Calculated properties

crystal & symmetry & case & functional & remark & isotropic ¹⁷O hyperfine coupling a [MHz] & axial ¹⁷O hyperfine coupling b (A∥ = a + 2b) [MHz] & quadrupole coupling eQVzz/h of ¹⁷O [MHz] & net spin on the atom (in its Voronoi cell) [electrons] \\
\hline
m-hafnium(IV) oxide & - & Al-La pair (AlHf–LaHf), charge -1, spin 1/2, about C1 symmetry, nucleus: O with 1 O at 2.11 Å and 3 Hf at 2.12 to 2.15 Å, 2.11 Å from the atom with the most spin & PBEsol on HSE06 geometries & this charge is never the stable one & -52.6 & -70.3 & -5.61 & 0.439 \\
α-Al2O3 & R-3c & interstitial Ru, charge +3, spin 1/2, about C1 symmetry, nucleus: O with 4 Al at 1.88 to 2.17 Å and 1 Ru at 2.05 Å, 2.05 Å from the atom with the most spin & DD-PBE0 on HSE06 geometries & - & -0.55 & -4.59 & -3.06 & 0.028 \\
monoclinic ZrO2 & P21/c & Hf on Zr's site next to interstitial O, charge -1, spin 1/2, about C1 symmetry, nucleus: O with 1 O at 2.04 Å, 1 Hf at 2.08 Å and 2 Zr at 2.15 to 2.21 Å, 2.04 Å from the atom with the most spin & DD-PBE0 on HSE06 geometries & this charge is never the stable one & -50.7 & -64.1 & -4.07 & 0.382 \\